DFT results

[r2SCAN+rVV10] SiMe4 adsorbed on Ru(0001), with a quarter layer of O in hcp hollows (2×2), coverage 0.99 per nm², intact: shortest bond from adsorbate H to surface Ru = 2.00 Å, largest change in C-H bond length on adsorption = 0.030 Å, largest change in Si-C bond length on adsorption = 0.026 Å